According to r²SCAN, a (100)-oriented surface of MoWSi4 in Cmmm (9.0 Å film) has a surface energy γ of 2.36 J m⁻².

At the RPBE level, the (001) surface of Ag2CO3 in P21/m (10.0 Å film) (remark: doubtful: it includes the strain energy of another functional's geometry) shows a surface energy γ of 0.23 J m⁻².

According to GGA-PBEsol, a (11-20)-oriented surface of AlIn2Sb3 in P3m1 (6.8 Å film) has a surface energy γ of 0.50 J m⁻².

According to PET-OMat-S (machine-learned potential), a (11-20)-oriented surface of WSiC2 in R3m (9.3 Å film) has a surface energy γ of 1.93 J m⁻².